Calculated properties

crystal  functional  result
Ru (31-40) GB with V_Ru (loose site)  r2SCAN (our DFT code, relaxing)  segregation energy normalized by the number of defects -0.748 eV; grain boundary energy 2.76 J/m2; grain boundary expansion 0.596 Å; area-specific resistance 0.8556 fΩ m²
a Σ11(113) grain boundary in Cu with its tight atom taken out, in a 2-fold cell  PET-MAD (a learned potential)  segregation energy normalized by the number of defects -0.00536 eV; grain boundary energy 1.24 J/m2; grain boundary expansion 0.535 Å
ruthenium (20-23) grain boundary co-doped with sulfur (interstitial site 1 and the loose substitutional site) and carbon (interstitial site 3)  PET-MAD (a learned potential)  segregation energy normalized by the number of defects -0.966 eV; grain boundary energy -0.0206 J/m2; grain boundary expansion 1.11 Å
Σ3(111) Ir grain boundary co-doped with H (interstitial site 1) and Si (spacious and tight substitutional sites) in a 2-fold cell  PET-MAD (a learned potential)  segregation energy normalized by the number of defects -0.254 eV; grain boundary energy -0.855 J/m2; grain boundary expansion 1.95 Å
Σ13(320) grain boundary in Cu with S in hole 1 and O for its roomy atom, in a 2-fold cell  PET-MAD (a learned potential)  segregation energy normalized by the number of defects -0.5 eV; grain boundary expansion 0.883 Å
a Σ11(113) grain boundary in Ir with S for its tight atom, in a 3-fold cell  PET-MAD (a learned potential)  segregation energy normalized by the number of defects -0.253 eV; grain boundary expansion 0.559 Å
(10-11) grain boundary in ruthenium with oxygen occupying interstitial position 3  PET-MAD (a learned potential)  segregation energy normalized by the number of defects -0.449 eV; grain boundary expansion 0.558 Å
Σ9(114) CSL boundary in Cu with C inserted interstitially at site 1  LDA (VASP, on a learned potential's structure)  segregation energy normalized by the number of defects -0.338 eV; grain boundary energy 0.608 J/m2
Σ3 twist (110) grain boundary in Cu with S for its roomy atom, in a 3-fold cell  PET-MAD (a learned potential)  segregation energy normalized by the number of defects -0.211 eV; grain boundary energy 0.719 J/m2; grain boundary expansion 0.314 Å
a Σ5 twist (100) grain boundary in Co, second form, with S in hole 1 and B in hole 2 and B for its tight atom  PET-OMATPES (a learned potential)  segregation energy normalized by the number of defects -1.34 eV; grain boundary energy -0.471 J/m2; grain boundary expansion 1.02 Å
Σ11(113) GB in Co with interstitial B at site 1 and substitutional B at the expanded site  PET-OMATPES (a learned potential)  segregation energy normalized by the number of defects -1.13 eV; grain boundary energy -2.96 J/m2; grain boundary expansion 1.04 Å
a Σ3(112) grain boundary in Mo with C in hole 2 and its tight atom taken out, in a 2-fold cell  r2SCAN (our DFT code, on a learned potential's structure, mesh ang: 32)  segregation energy normalized by the number of defects -1.25 eV
Mo Σ3(112) GB with interstitial O (site 1) and substitutional S (large-volume site) in a 3× supercell  PET-MAD (a learned potential)  segregation energy normalized by the number of defects -1.36 eV; grain boundary energy -0.606 J/m2; grain boundary expansion 0.599 Å
W Σ7(123) GB with O substituted at the loose site  LDA (VASP, on a learned potential's structure)  segregation energy normalized by the number of defects -3.47 eV
Σ27(115) grain boundary in Rh with S at interstitial site 1 and substitutional Cl at the loose site  PET-MAD (a learned potential)  segregation energy normalized by the number of defects -1.64 eV; grain boundary energy -1.53 J/m2; grain boundary expansion 1.88 Å
a Σ17(530) grain boundary in W, second form, with B in hole 1 and C in hole 2  r2SCAN meta-GGA  segregation energy normalized by the number of defects -3.72 eV; grain boundary energy -1.21 J/m2; grain boundary expansion 0.488 Å; area-specific resistance 1.292 fΩ m²
a Σ5(310) grain boundary in Cu with C in hole 2 and C for its roomy atom and S for its tight atom  r2SCAN meta-GGA  segregation energy normalized by the number of defects -1.18 eV; grain boundary energy -1.85 J/m2; grain boundary expansion 2.00 Å
(20-21) grain boundary in ruthenium with sulfur occupying interstitial position 1  PET-MAD (a learned potential)  segregation energy normalized by the number of defects -0.459 eV; grain boundary energy 0.517 J/m2; grain boundary expansion 0.507 Å
Cl-doped Ir Σ13(510) grain boundary (configuration 2, dopants at both interstitial site 1 and the spacious substitutional site)  r2SCAN meta-GGA  segregation energy normalized by the number of defects -3.95 eV; grain boundary expansion 1.32 Å; area-specific resistance 0.7958 fΩ m²
Co Σ5(210) GB with interstitial C (site 1) and P substituting for Co at the small-volume site in the 2× supercell  r2SCAN meta-GGA  segregation energy normalized by the number of defects -0.737 eV; grain boundary energy 0.574 J/m2; grain boundary expansion 0.655 Å
2-fold supercell of the molybdenum Σ3(112) grain boundary containing interstitial sulfur at position 2  PET-MAD (a learned potential)  segregation energy normalized by the number of defects 0.334 eV; grain boundary energy 0.804 J/m2; grain boundary expansion 0.672 Å
(20-21) grain boundary in ruthenium with boron occupying interstitial position 1  PET-MAD (a learned potential)  segregation energy normalized by the number of defects -1.45 eV; grain boundary energy -0.143 J/m2; grain boundary expansion 0.270 Å
a Σ3(112) grain boundary in Mo with O for its tight atom  PET-MAD (a learned potential)  segregation energy normalized by the number of defects -2.14 eV; grain boundary energy -2.22 J/m2; grain boundary expansion 0.487 Å
Cl/S co-substituted (10-13) GB in Ru (S at the small-Voronoi-volume site, Cl at the large-Voronoi-volume site)  PET-MAD (a learned potential)  segregation energy normalized by the number of defects -0.86 eV; grain boundary expansion 1.39 Å